Simulation summary

| formula | space group | theory | N(E) within ~0.2 eV of EF [states/eV per atom] | ⟨vF⟩ [10⁵ m/s] |
|---|---|---|---|---|
| tetragonal PtYP₂ | #119 | r2SCAN+rVV10 | 0.288 | 7.049 |